Simulation summary

N on O's site near the interface of monoclinic HfO2(001) on amorphous SiO2 (0.5 Å into the monoclinic HfO2 from interface 2, at a site bonded to 2 Hf + 1 Si) was studied in hybrid DFT (HSE06) (remark: one site in one model; this method missed its lab check), where its isotropic N-14 hyperfine coupling of the atom with the most spin (charge state 0) equals 23.7 MHz.
Within hybrid DFT (HSE06), an O vacancy with 2 N in place of 2 O beside it near the interface of orthorhombic Hf0.5Zr0.5O2(100) on amorphous Al2O3 (0.7 Å into the amorphous Al2O3 from interface 1) (remark: one site in one model; this method missed its lab check) is found to have an isotropic N-14 hyperfine coupling of the atom with the most spin (charge state +1) of 20.2 MHz.
Within hybrid DFT (HSE06), an O vacancy with 2 N in place of 2 O beside it near the interface of SiO2 on the polar faces of GaN (0.7 Å into amorphous SiO$_2$ from interface 1 (Ga face, (0001), of GaN)) (remark: one site in one model; involves a charge at which two N have bonded as N2 or its anion; its depth differs with its charge; this method missed its lab check) is found to have an isotropic N-14 hyperfine coupling of the atom with the most spin (charge state +3) of 29.0 MHz.
O vacancy with added N near the amorphous ZrO$_2$/amorphous Al$_2$O$_3$ interface (0.1 Å from interface 1 on the amorphous Al$_2$O$_3$ side) was studied in hybrid DFT (HSE06) (remark: one site in one model; this method missed its lab check), where its isotropic N-14 hyperfine coupling of the atom with the most spin (charge state 0) equals 26.0 MHz.
N_O point defect close to the interface of amorphous Al$_2$O$_3$ on amorphous InGa$_3$Zn$_2$O$_8$ (1.2 Å from interface 1 in a-Al$_2$O$_3$, coordinated by 2 Al and 1 Ga) was studied in hybrid DFT (HSE06) (remark: one site in one model; this method missed its lab check), where its isotropic N-14 hyperfine coupling of the atom with the most spin (charge state 0) equals 25.5 MHz.